Calculated properties

[r2SCAN] AuRuNb2 (space group No. 123): magnitude of e²qQ/h at the Ru site = 15.0 MHz, maximum ruthenium nuclear quadrupole resonance (NQR) frequency = 4.51 MHz, electric field gradient Vzz at Au = -4.51 ×10²¹ V/m², ηQ(Au) = 0.00, magnitude of e²qQ/h at the Au site = 59.6 MHz, maximum gold nuclear quadrupole resonance (NQR) frequency = 29.8 MHz
[r2SCAN] AgPdBa6 (space group No. 148): magnitude of e²qQ/h at the Pd site = 6.34 MHz, maximum palladium nuclear quadrupole resonance (NQR) frequency = 1.90 MHz, electric field gradient Vzz at Ag = 1.08 ×10²¹ V/m², ηQ(Ag) = 0.00